DFT results

Within r2SCAN, Li2TaNbSe4 (P-6m2, no. 187) is found to have a CBM effective mass of 0.59 m₀.
Ca2Zn17 (R-3m) was studied in r2SCAN, where its avg. Bader charge (Ca) equals 1.35 e and its avg. Bader charge (Zn) equals -0.16 e.